Task: estimate the SG4 result for TiWSi$_2$C$_4$ (P3m1).
Answer: theoretical energy band gap 0.00 eV